formula & space group & case & functional & result \\
\hline
LiAlS$_{2}$ & No. 160 & tin substituting for aluminum, 1 in every 7 substituted & PBE & net spin moment of the cell 0.996 μB; largest spin moment on one atom 0.172 μB \\
ordered AlP$_{0.4}$As$_{0.6}$ & No. 160 & lead substituting for aluminum (site 3 of 5), 1 in every 15 substituted & SevenNet-l3i5+D3(BJ) (machine-learned potential) & substitution energy 1.78 eV \\
InAlPSb (11$\bar{2}$0) & No. 156 & 8.5 Å thick & PBE & electron affinity 3.94 eV \\
bromellite (BeO) & - & (10$\bar{1}$0) face, 4.7 Å thick & PBE & ionization energy 6.41 eV \\
PtNi3 & - & (111) film, about 8 Å thick & PBE & work function 5.19 eV \\
2H-SiC & P63mc & N substituting for C, under -0.75% of biaxial strain in the (0001) plane, 1 in 18 & PBEsol & lattice constant a 3.052 Å; lattice constant c 5.044 Å; mean distance from the doped site to its 4 nearest neighbours 1.901 Å; change in volume per atom -0.210 % \\
LaRhGe3 & I4mm & (100) surface, 6.6 Å film & PBEsol & surface energy 1.13 J/m2 \\
CaPb$_{3}$I$_{8}$ & No. 164 & - & PBE+D3(BJ) & shear modulus (Hill average) 7.07 GPa; Young's modulus (Hill average) 18.12 GPa; elastic constant C11 28.18 GPa; elastic constant C12 8.66 GPa; elastic constant C13 8.72 GPa; elastic constant C33 17.95 GPa \\